r2SCAN-L run on Ga4AlN4As (I-4m2), at a pressure of 20 GPa finished: average volume per atom = 11.8 A^3/atom
PET-OMat-S (machine-learned potential) run on LiGePSe (R3m) finished: average volume per atom = 22.1 A^3/atom